Simulation summary

Task: estimate the transition-state theory with Eckart tunneling on PBE0-D3(BJ)//ωB97X-D3(BJ) result for the gas-phase silylation Co(acac)2 + SiHCl3 → Co(SiCl3)(acac) + Hacac (Hacac: acetylacetone (enol), acac: acetylacetonate) (remark: not checked against measurements).
Answer: log10 k at 100 °C (high-pressure limit, k in cm³ molecule⁻¹ s⁻¹) -31.2, log10 k at 200 °C (high-pressure limit, k in cm³ molecule⁻¹ s⁻¹) -27.8, log10 k at 300 °C (high-pressure limit, k in cm³ molecule⁻¹ s⁻¹) -25.5 and log10 k at 400 °C (high-pressure limit, k in cm³ molecule⁻¹ s⁻¹) -23.9

Task: estimate the transition-state theory with Eckart tunneling on PW6B95-D3(BJ)//ωB97X-D3(BJ) result for the gas-phase oxidative addition Rh(Me-amd)(CO)2 + H2O → RhH(Me-amd)(OH)(CO)2 (Me-amd: N,N'-dimethylacetamidinate) (remark: the same calculation in ωB97M-V missed its lab check on rates; may be far slower at low pressure).
Answer: log10 k at 100 °C (high-pressure limit, k in cm³ molecule⁻¹ s⁻¹) -39.0, log10 k at 200 °C (high-pressure limit, k in cm³ molecule⁻¹ s⁻¹) -33.7, log10 k at 300 °C (high-pressure limit, k in cm³ molecule⁻¹ s⁻¹) -30.1 and log10 k at 400 °C (high-pressure limit, k in cm³ molecule⁻¹ s⁻¹) -27.6

Q: What does transition-state theory with Eckart tunneling on ωB97M-V//ωB97X-D3(BJ) give for Mo(C₆H₆)(CO)₂ + HCl → MoH(C₆H₆)Cl(CO)₂ (gas phase, oxidative addition) (remark: this method missed its lab check on rates; in ωB97M-V at 300 °C it's limited by collisions, so only an upper bound; part of the path wasn't followed, so the barrier may be higher; overstated, as the saddle lies below the reactants; may be far slower at low pressure)?
A: The log10 k at 100 °C (high-pressure limit, k in cm³ molecule⁻¹ s⁻¹) is -9.4, the log10 k at 200 °C (high-pressure limit, k in cm³ molecule⁻¹ s⁻¹) is -9.4, the log10 k at 300 °C (high-pressure limit, k in cm³ molecule⁻¹ s⁻¹) is -9.3 and the log10 k at 400 °C (high-pressure limit, k in cm³ molecule⁻¹ s⁻¹) is -9.4.

Task: estimate the transition-state theory with Eckart tunneling on PW6B95-D3(BJ)//ωB97X-D3(BJ) result for the abstraction Nb(CH₃)₃Cl₂(g) + Cl(g) → Nb(CH₂)(CH₃)₂Cl₂(g) + HCl(g) (remark: not checked against measurements).
Answer: log10 k at 100 °C (high-pressure limit, k in cm³ molecule⁻¹ s⁻¹) -9.4, log10 k at 200 °C (high-pressure limit, k in cm³ molecule⁻¹ s⁻¹) -9.5, log10 k at 300 °C (high-pressure limit, k in cm³ molecule⁻¹ s⁻¹) -9.7 and log10 k at 400 °C (high-pressure limit, k in cm³ molecule⁻¹ s⁻¹) -9.8

Q: What does transition-state theory with Eckart tunneling on PBE0-D3(BJ)//ωB97X-D3(BJ) give for the gas-phase protolysis NiCp2 + CH3C(O)OH → Ni(CH3C(O)O)Cp + CpH (remark: the same calculation in ωB97M-V missed its lab check on rates)?
A: The log10 k at 100 °C (high-pressure limit, k in cm³ molecule⁻¹ s⁻¹) is -21.5, the log10 k at 200 °C (high-pressure limit, k in cm³ molecule⁻¹ s⁻¹) is -19.9, the log10 k at 300 °C (high-pressure limit, k in cm³ molecule⁻¹ s⁻¹) is -18.8 and the log10 k at 400 °C (high-pressure limit, k in cm³ molecule⁻¹ s⁻¹) is -18.0.

Task: estimate the transition-state theory with Eckart tunneling on ωB97M-V//ωB97X-D3(BJ) result for the gas-phase protolysis Pt(CH3)2(cod) + CH3CH(CH3)OH → Pt(CH3CH(CH3)O)(CH3)(cod) + CH4 (cod: 1,5-cyclooctadiene) (remark: this method missed its lab check on rates).
Answer: log10 k at 100 °C (high-pressure limit, k in cm³ molecule⁻¹ s⁻¹) -32.9, log10 k at 200 °C (high-pressure limit, k in cm³ molecule⁻¹ s⁻¹) -29.5, log10 k at 300 °C (high-pressure limit, k in cm³ molecule⁻¹ s⁻¹) -27.3 and log10 k at 400 °C (high-pressure limit, k in cm³ molecule⁻¹ s⁻¹) -25.6

Q: What does transition-state theory with Eckart tunneling on PW6B95-D3(BJ)//ωB97X-D3(BJ) give for RhCl₃ + CH₃C(O)OH → Rh(CH₃C(O)O)Cl₂ + HCl (protonolysis, gas phase) (remark: the same calculation in ωB97M-V missed its lab check on rates; a ground state's spin is unsure; needs a change of spin, so may be far slower; overstated, as the saddle lies below the reactants)?
A: The base-10 logarithm of the bimolecular rate constant in cm³ molecule⁻¹ s⁻¹ for the singlet path at 100 °C in the high-pressure limit is -11.8, the base-10 logarithm of the bimolecular rate constant in cm³ molecule⁻¹ s⁻¹ for the singlet path at 200 °C in the high-pressure limit is -12.5, the base-10 logarithm of the bimolecular rate constant in cm³ molecule⁻¹ s⁻¹ for the singlet path at 300 °C in the high-pressure limit is -12.9 and the base-10 logarithm of the bimolecular rate constant in cm³ molecule⁻¹ s⁻¹ for the singlet path at 400 °C in the high-pressure limit is -13.1.

Task: estimate the transition-state theory with Eckart tunneling on PBE0-D3(BJ)//ωB97X-D3(BJ) result for the gas-phase reaction Ru(C2H5)Cp(CO)2 + SiCl(OSiH3)3 → Ru(C2H5)Cl(CO)2 + Si(OSiH3)3(cyclo[CHCHCHCHCH]) (second reactant: a molecular model of a chloride; surface modeled: silica) (remark: not checked against measurements).
Answer: log10 k at 100 °C (high-pressure limit, k in cm³ molecule⁻¹ s⁻¹) -47.0, log10 k at 200 °C (high-pressure limit, k in cm³ molecule⁻¹ s⁻¹) -40.8, log10 k at 300 °C (high-pressure limit, k in cm³ molecule⁻¹ s⁻¹) -36.7 and log10 k at 400 °C (high-pressure limit, k in cm³ molecule⁻¹ s⁻¹) -33.8

Q: What does transition-state theory with Eckart tunneling on r2SCAN-D4//ωB97X-D3(BJ) give for the gas-phase abstraction ReF6 + CH3 → ReF5 + CH3F (remark: not checked against measurements; strong spin-orbit coupling is left out)?
A: The log10 k at 100 °C (high-pressure limit, k in cm³ molecule⁻¹ s⁻¹) is -10.3, the log10 k at 200 °C (high-pressure limit, k in cm³ molecule⁻¹ s⁻¹) is -10.7, the log10 k at 300 °C (high-pressure limit, k in cm³ molecule⁻¹ s⁻¹) is -10.8 and the log10 k at 400 °C (high-pressure limit, k in cm³ molecule⁻¹ s⁻¹) is -10.9.

Q: What does transition-state theory with Eckart tunneling on PW6B95-D3(BJ)//ωB97X-D3(BJ) give for the gas-phase abstraction reaction between Cu(Me-amd) and CH₃ producing Cu(CH₃NC(CH₂)NCH₃) plus CH₄ (Me-amd: N,N'-dimethylacetamidinate) (remark: not checked against measurements)?
A: The log10 k at 100 °C (high-pressure limit, k in cm³ molecule⁻¹ s⁻¹) is -17.1, the log10 k at 200 °C (high-pressure limit, k in cm³ molecule⁻¹ s⁻¹) is -16.4, the log10 k at 300 °C (high-pressure limit, k in cm³ molecule⁻¹ s⁻¹) is -15.9 and the log10 k at 400 °C (high-pressure limit, k in cm³ molecule⁻¹ s⁻¹) is -15.4.

Q: What does transition-state theory with Eckart tunneling on r2SCAN-D4//ωB97X-D3(BJ) give for the gas-phase reaction SiI₂(CH₃)₂ + HI → SiI₃CH₃ + CH₄ (remark: the same calculation in ωB97M-V missed its lab check on rates)?
A: The log10 k at 100 °C (high-pressure limit, k in cm³ molecule⁻¹ s⁻¹) is -38.3, the log10 k at 200 °C (high-pressure limit, k in cm³ molecule⁻¹ s⁻¹) is -33.1, the log10 k at 300 °C (high-pressure limit, k in cm³ molecule⁻¹ s⁻¹) is -29.7 and the log10 k at 400 °C (high-pressure limit, k in cm³ molecule⁻¹ s⁻¹) is -27.3.

Q: What does transition-state theory with Eckart tunneling on PBE0-D3(BJ)//ωB97X-D3(BJ) give for the gas-phase abstraction Mo((CH3)3CN)2Cl2 + OH → Mo(CH3C(CH2)(CH3)N)((CH3)3CN)Cl2 + H2O (remark: not checked against measurements)?
A: The log10 k at 100 °C (high-pressure limit, k in cm³ molecule⁻¹ s⁻¹) is -10.8, the log10 k at 200 °C (high-pressure limit, k in cm³ molecule⁻¹ s⁻¹) is -11.3, the log10 k at 300 °C (high-pressure limit, k in cm³ molecule⁻¹ s⁻¹) is -11.6 and the log10 k at 400 °C (high-pressure limit, k in cm³ molecule⁻¹ s⁻¹) is -11.7.

Q: What does transition-state theory with Eckart tunneling on PBE0-D3(BJ)//ωB97X-D3(BJ) give for the gas-phase reaction between SiH₂I₂ and SiCl₃ yielding SiH₂I and SiCl₃I by abstraction?
A: The log10 k at 100 °C (high-pressure limit, k in cm³ molecule⁻¹ s⁻¹) is -14.3, the log10 k at 200 °C (high-pressure limit, k in cm³ molecule⁻¹ s⁻¹) is -14.3, the log10 k at 300 °C (high-pressure limit, k in cm³ molecule⁻¹ s⁻¹) is -14.3 and the log10 k at 400 °C (high-pressure limit, k in cm³ molecule⁻¹ s⁻¹) is -14.3.

Q: What does transition-state theory with Eckart tunneling on ωB97M-V//ωB97X-D3(BJ) give for the gas-phase protolysis WH(CH3O)Cp2 + CH3OH → W(CH3O)2Cp2 + H2 (remark: this method missed its lab check on rates)?
A: The log10 k at 100 °C (high-pressure limit, k in cm³ molecule⁻¹ s⁻¹) is -42.5, the log10 k at 200 °C (high-pressure limit, k in cm³ molecule⁻¹ s⁻¹) is -36.5, the log10 k at 300 °C (high-pressure limit, k in cm³ molecule⁻¹ s⁻¹) is -32.6 and the log10 k at 400 °C (high-pressure limit, k in cm³ molecule⁻¹ s⁻¹) is -29.7.

Q: What does transition-state theory with Eckart tunneling on CCSD(T)//ωB97X-D3(BJ) give for the gas-phase reaction SiBr₃F + HF → SiBr₂F₂ + HBr (remark: the same calculation in ωB97M-V missed its lab check on rates; its basis overbinds saddles with such heavy atoms, so the barrier is probably too low)?
A: The log10 k at 100 °C (high-pressure limit, k in cm³ molecule⁻¹ s⁻¹) is -30.2, the log10 k at 200 °C (high-pressure limit, k in cm³ molecule⁻¹ s⁻¹) is -26.6, the log10 k at 300 °C (high-pressure limit, k in cm³ molecule⁻¹ s⁻¹) is -24.2 and the log10 k at 400 °C (high-pressure limit, k in cm³ molecule⁻¹ s⁻¹) is -22.6.

Task: estimate the transition-state theory with Eckart tunneling on CCSD(T)//ωB97X-D3(BJ) result for the exchange reaction GeH₃Cl(g) + AlH₃(g) → GeH₄(g) + AlH₂Cl(g) (remark: not checked against measurements; overstated, as the saddle lies below the reactants; its basis overbinds saddles with such heavy atoms, so the barrier is probably too low).
Answer: log10 k at 100 °C (high-pressure limit, k in cm³ molecule⁻¹ s⁻¹) -13.3, log10 k at 200 °C (high-pressure limit, k in cm³ molecule⁻¹ s⁻¹) -13.2, log10 k at 300 °C (high-pressure limit, k in cm³ molecule⁻¹ s⁻¹) -13.1 and log10 k at 400 °C (high-pressure limit, k in cm³ molecule⁻¹ s⁻¹) -13.0

Q: What does transition-state theory with Eckart tunneling on PBE0-D3(BJ)//ωB97X-D3(BJ) give for the gas-phase oxidative addition RhCl3 + HBr → RhHBrCl3 (remark: the same calculation in ωB97M-V missed its lab check on rates; a ground state's spin is unsure; needs a change of spin, so may be far slower; may be far slower at low pressure; a path in another spin may be far faster)?
A: The decadic logarithm of the infinite-pressure rate coefficient in cm³ s⁻¹ molecule⁻¹ for the triplet route at 100 °C is -19.4, the decadic logarithm of the infinite-pressure rate coefficient in cm³ s⁻¹ molecule⁻¹ for the triplet route at 200 °C is -17.9, the decadic logarithm of the infinite-pressure rate coefficient in cm³ s⁻¹ molecule⁻¹ for the triplet route at 300 °C is -16.9 and the decadic logarithm of the infinite-pressure rate coefficient in cm³ s⁻¹ molecule⁻¹ for the triplet route at 400 °C is -16.1.

Q: What does transition-state theory with Eckart tunneling on r2SCAN-D4//ωB97X-D3(BJ) give for the exchange reaction SiF₄(g) + BBr₃(g) → SiBrF₃(g) + BBr₂F(g) (remark: not checked against measurements)?
A: The log10 k at 100 °C (high-pressure limit, k in cm³ molecule⁻¹ s⁻¹) is -30.3, the log10 k at 200 °C (high-pressure limit, k in cm³ molecule⁻¹ s⁻¹) is -26.9, the log10 k at 300 °C (high-pressure limit, k in cm³ molecule⁻¹ s⁻¹) is -24.7 and the log10 k at 400 °C (high-pressure limit, k in cm³ molecule⁻¹ s⁻¹) is -23.1.

Q: What does transition-state theory with Eckart tunneling on PBE0-D3(BJ)//ωB97X-D3(BJ) give for the exchange reaction SiBr₃CH₃(g) + Al(CH₃)₃(g) → SiBr₂(CH₃)₂(g) + Al(CH₃)₂Br(g) (remark: not checked against measurements)?
A: The log10 k at 100 °C (high-pressure limit, k in cm³ molecule⁻¹ s⁻¹) is -26.1, the log10 k at 200 °C (high-pressure limit, k in cm³ molecule⁻¹ s⁻¹) is -23.9, the log10 k at 300 °C (high-pressure limit, k in cm³ molecule⁻¹ s⁻¹) is -22.4 and the log10 k at 400 °C (high-pressure limit, k in cm³ molecule⁻¹ s⁻¹) is -21.4.

Task: estimate the transition-state theory with Eckart tunneling on r2SCAN-D4//ωB97X-D3(BJ) result for the gas-phase ligand exchange RhCl(CO)2 + SiF4 → RhF(CO)2 + SiClF3 (remark: not checked against measurements; in ωB97M-V at 300 °C it's limited by the products' separation, so only an upper bound; overstated, as the saddle lies below the reactants).
Answer: log10 k at 100 °C (high-pressure limit, k in cm³ molecule⁻¹ s⁻¹) -24.8, log10 k at 200 °C (high-pressure limit, k in cm³ molecule⁻¹ s⁻¹) -21.3, log10 k at 300 °C (high-pressure limit, k in cm³ molecule⁻¹ s⁻¹) -19.0 and log10 k at 400 °C (high-pressure limit, k in cm³ molecule⁻¹ s⁻¹) -17.4

Task: estimate the transition-state theory with Eckart tunneling on PBE0-D3(BJ)//ωB97X-D3(BJ) result for the gas-phase protolysis InCp + CH₃OH → In(CH₃O) + CpH (remark: the same calculation in ωB97M-V missed its lab check on rates).
Answer: log10 k at 100 °C (high-pressure limit, k in cm³ molecule⁻¹ s⁻¹) -20.6, log10 k at 200 °C (high-pressure limit, k in cm³ molecule⁻¹ s⁻¹) -19.1, log10 k at 300 °C (high-pressure limit, k in cm³ molecule⁻¹ s⁻¹) -18.1 and log10 k at 400 °C (high-pressure limit, k in cm³ molecule⁻¹ s⁻¹) -17.4

Q: What does transition-state theory with Eckart tunneling on PBE0-D3(BJ)//ωB97X-D3(BJ) give for the gas-phase addition MoO2(acac)2 + BH3 → MoH(O)(BH2O)(acac)2 (acac: acetylacetonate) (remark: not checked against measurements; overstated, as the saddle lies below the reactants; may be far slower at low pressure)?
A: The log10 k at 100 °C (high-pressure limit, k in cm³ molecule⁻¹ s⁻¹) is -9.2, the log10 k at 200 °C (high-pressure limit, k in cm³ molecule⁻¹ s⁻¹) is -9.5, the log10 k at 300 °C (high-pressure limit, k in cm³ molecule⁻¹ s⁻¹) is -10.1 and the log10 k at 400 °C (high-pressure limit, k in cm³ molecule⁻¹ s⁻¹) is -10.6.

Task: estimate the transition-state theory with Eckart tunneling on r2SCAN-D4//ωB97X-D3(BJ) result for the gas-phase reaction SiHF₂N(CH₃)₂ + HF → SiF₃N(CH₃)₂ + H₂ (remark: the same calculation in ωB97M-V missed its lab check on rates).
Answer: log10 k at 100 °C (high-pressure limit, k in cm³ molecule⁻¹ s⁻¹) -25.6, log10 k at 200 °C (high-pressure limit, k in cm³ molecule⁻¹ s⁻¹) -23.1, log10 k at 300 °C (high-pressure limit, k in cm³ molecule⁻¹ s⁻¹) -21.4 and log10 k at 400 °C (high-pressure limit, k in cm³ molecule⁻¹ s⁻¹) -20.2

Task: estimate the transition-state theory with Eckart tunneling on PW6B95-D3(BJ)//ωB97X-D3(BJ) result for the gas-phase protolysis MnCp2 + CH3SH → Mn(CH3S)Cp + CpH (remark: the same calculation in ωB97M-V missed its lab check on rates; a ground state's spin is unsure).
Answer: log10 k at 100 °C (high-pressure limit, k in cm³ molecule⁻¹ s⁻¹) -17.8, log10 k at 200 °C (high-pressure limit, k in cm³ molecule⁻¹ s⁻¹) -17.0, log10 k at 300 °C (high-pressure limit, k in cm³ molecule⁻¹ s⁻¹) -16.5 and log10 k at 400 °C (high-pressure limit, k in cm³ molecule⁻¹ s⁻¹) -16.1